{"compound": "Zn₂LiNaK₂Te₄", "space_group": "C222", "method": "r2SCAN+D3(BJ)-ATM", "average electron effective mass [m₀]": 0.20}
{"compound": "Rb2ZnH4", "space_group": "I4/mmm", "method": "AM05", "average electron effective mass [m₀]": 0.33}
{"compound": "MoYN₃", "space_group": "Ama2", "method": "GLLB-SC", "average electron effective mass [m₀]": 0.80}
{"compound": "MgYCsSe₃", "space_group": "Cmcm", "method": "GGA-PBEsol", "average electron effective mass [m₀]": 0.55}
{"compound": "BiAsSe3", "space_group": "R3m", "method": "sX-LDA", "average electron effective mass [m₀]": 0.22}
{"compound": "Pb3MgS4", "space_group": "Amm2", "method": "DFT-LDA", "average electron effective mass [m₀]": 0.16}
{"compound": "GaAgTe₂O₈", "space_group": "C2/m", "method": "GGA-PBEsol", "remark": "doubtful: the gap is so narrow that the bands may be inverted", "average electron effective mass [m₀]": 0.33}
{"compound": "Ba₄AsTe₂I", "space_group": "I4/mmm", "method": "TPSS", "average electron effective mass [m₀]": 0.35}
{"compound": "Cd₂Ge₂AsP₃", "space_group": "C2", "method": "HSE", "average electron effective mass [m₀]": 0.09}
{"compound": "K2Mg3SiP4", "space_group": "C222", "method": "r²SCAN", "average electron effective mass [m₀]": 0.49}
{"compound": "Ga₂Tl₂S₃Te", "space_group": "P3m1", "method": "HLE17", "average electron effective mass [m₀]": 0.20}
{"compound": "ordered Rb₁.₂₅Na₀.₇₅S", "space_group": "Pm", "method": "GGA-PBEsol", "average electron effective mass [m₀]": 0.31}